Na3Bi2NpTe6 (C2/m); r2SCAN+rVV10; 6s orbital population per Bi atom (occupied states) 2.0; centroid of the occupied Bi 6s PDOS (E$_{VBM}$ = 0) -10.72 eV; 6p orbital population per Bi atom (occupied states) 2.5; 6d orbital population per Np atom (occupied states) 1.9; 5f orbital population per Np atom (occupied states) 4.2; centroid of the occupied Np 5f PDOS (E$_{VBM}$ = 0) -0.37 eV
BaLa$_{2}$F$_{8}$ (P4/mmm, No. 123); DFT (r2SCAN); 2p orbital population per F atom (occupied states) 5.6; centroid of the occupied F 2p PDOS (E$_{VBM}$ = 0) -1.09 eV
Fr2TmAgCl6 (Fm-3m); r2SCAN+rVV10; 4d orbital population per Ag atom (occupied states) 9.9; centroid of the occupied Ag 4d PDOS (E$_{VBM}$ = 0) -1.43 eV; 5d orbital population per Tm atom (occupied states) 1.8; 3p orbital population per Cl atom (occupied states) 5.6; centroid of the occupied Cl 3p PDOS (E$_{VBM}$ = 0) -2.16 eV
YPdIn (P-62m, No. 189); DFT (r2SCAN); 4d orbital population per Y atom (occupied states) 2.0; Y 4d-band center vs. E$_{F}$ (occupied states) -2.22 eV; 4d orbital population per Pd atom (occupied states) 9.3; Pd 4d-band center vs. E$_{F}$ (occupied states) -3.31 eV; 5s orbital population per In atom (occupied states) 1.1; In 5s-band center vs. E$_{F}$ (occupied states) -5.81 eV
MgTeO$_{4}$ (Pbcn, No. 60); DFT (r2SCAN); 5s orbital population per Te atom (occupied states) 0.7; centroid of the occupied Te 5s PDOS (E$_{VBM}$ = 0) -9.59 eV; 5p orbital population per Te atom (occupied states) 1.3; centroid of the occupied Te 5p PDOS (E$_{VBM}$ = 0) -5.42 eV; 2p orbital population per O atom (occupied states) 5.1; centroid of the occupied O 2p PDOS (E$_{VBM}$ = 0) -2.47 eV
La4Pd5Au2 (P2/m); DFT (r2SCAN); 5d orbital population per La atom (occupied states) 2.0; La 5d-band center vs. E$_{F}$ (occupied states) -2.59 eV; 4f orbital population per La atom (occupied states) 0.2; La 4f-band center vs. E$_{F}$ (occupied states) -2.52 eV; 4d orbital population per Pd atom (occupied states) 9.3; Pd 4d-band center vs. E$_{F}$ (occupied states) -3.06 eV
CoRh$_{2}$Pt$_{6}$ (C2/m, No. 12); DFT (r2SCAN); 3d orbital population per Co atom (occupied states) 7.6; Co 3d-band center vs. E$_{F}$ (occupied states) -2.78 eV; 4d orbital population per Rh atom (occupied states) 8.2; Rh 4d-band center vs. E$_{F}$ (occupied states) -2.79 eV; 5d orbital population per Pt atom (occupied states) 8.9; Pt 5d-band center vs. E$_{F}$ (occupied states) -3.63 eV
Pb$_{2}$UTeO$_{8}$ (P2$_{1}$/c, No. 14); DFT (r2SCAN); 2p orbital population per O atom (occupied states) 4.8; centroid of the occupied O 2p PDOS (E$_{VBM}$ = 0) -2.48 eV
C$_{22}$H$_{17}$As (P2$_{1}$, No. 4); r2SCAN+rVV10; 2p orbital population per C atom (occupied states) 3.1; centroid of the occupied C 2p PDOS (E$_{VBM}$ = 0) -5.42 eV; 1s orbital population per H atom (occupied states) 0.7; centroid of the occupied H 1s PDOS (E$_{VBM}$ = 0) -6.17 eV; 4s orbital population per As atom (occupied states) 1.5; centroid of the occupied As 4s PDOS (E$_{VBM}$ = 0) -9.40 eV
ScAg3Zn8 (P3m1); DFT (r2SCAN); 3d orbital population per Sc atom (occupied states) 2.3; Sc 3d-band center vs. E$_{F}$ (occupied states) -2.08 eV; 4d orbital population per Ag atom (occupied states) 9.9; Ag 4d-band center vs. E$_{F}$ (occupied states) -5.20 eV; 3d orbital population per Zn atom (occupied states) 10; Zn 3d-band center vs. E$_{F}$ (occupied states) -8.01 eV
K$_{2}$Pt(SH)$_{6}$ (P-3, No. 147); r2SCAN+rVV10; 3p orbital population per S atom (occupied states) 4.6; centroid of the occupied S 3p PDOS (E$_{VBM}$ = 0) -2.33 eV
Ti$_{4}$Ru$_{7}$Sb$_{6}$ (Im-3m, No. 229); DFT (r2SCAN); 3d orbital population per Ti atom (occupied states) 2.8; Ti 3d-band center vs. E$_{F}$ (occupied states) -2.15 eV; 4d orbital population per Ru atom (occupied states) 7.6; Ru 4d-band center vs. E$_{F}$ (occupied states) -2.52 eV; 5s orbital population per Sb atom (occupied states) 1.5; Sb 5s-band center vs. E$_{F}$ (occupied states) -10.74 eV